Calculated properties

Calculations on antifluorite dirhodium phosphide (r2SCAN-relaxed structure) with PBEsol + Boltzmann transport with a constant relaxation time (remark: the same calculation in r2SCAN missed its lab check on Hall coefficients for a constant mean free path) yield an ordinary weak-field Hall coefficient at 295 K (negative if electron-like) of 1.93 ×10⁻¹⁰ m³/C.
With LAK + Boltzmann transport with a constant mean free path, we obtain for Al3Ir (P63/mmc) (r2SCAN structure) (remark: the same calculation in r2SCAN missed its lab check; a component's sign depends on the scattering that is assumed) an ordinary weak-field Hall coefficient at 295 K (negative if electron-like) (field along a) of -2.30 ×10⁻¹⁰ m³/C, an ordinary weak-field Hall coefficient at 295 K (negative if electron-like) (field along c) of 10.4 ×10⁻¹⁰ m³/C and an ordinary weak-field Hall coefficient at 295 K (negative if electron-like) (averaged over directions) of 1.93 ×10⁻¹⁰ m³/C.
With r²SCAN + Boltzmann transport with a constant mean free path, we obtain for the Li-Au-Sn compound LiAuSn (P63/mmc) (r2SCAN-relaxed structure) (remark: this method missed its lab check) an ordinary weak-field Hall coefficient at 295 K (negative if electron-like) (field along a) of 0.837 ×10⁻¹⁰ m³/C, an ordinary weak-field Hall coefficient at 295 K (negative if electron-like) (field along c) of 4.46 ×10⁻¹⁰ m³/C and an ordinary weak-field Hall coefficient at 295 K (negative if electron-like) (averaged over directions) of 2.04 ×10⁻¹⁰ m³/C.
Calculations on La2Al3Ge4 (lanthanum aluminum germanide) (Cmce) (relaxed using the r2SCAN functional, a the shortest axis and b the longest) with LAK + Boltzmann transport with a constant relaxation time (remark: the same calculation in r2SCAN missed its lab check on Hall coefficients for a constant mean free path; the mean Hall coefficient's sign depends on the scattering that is assumed; so anisotropic that a polycrystal's value can lie far from the mean) yield an ordinary weak-field Hall coefficient at 295 K (negative if electron-like) (field along a) of -1.09 ×10⁻¹⁰ m³/C, an ordinary weak-field Hall coefficient at 295 K (negative if electron-like) (field along b) of 6.33 ×10⁻¹⁰ m³/C, an ordinary weak-field Hall coefficient at 295 K (negative if electron-like) (field along c) of -2.49 ×10⁻¹⁰ m³/C and an ordinary weak-field Hall coefficient at 295 K (negative if electron-like) (averaged over directions) of 0.918 ×10⁻¹⁰ m³/C.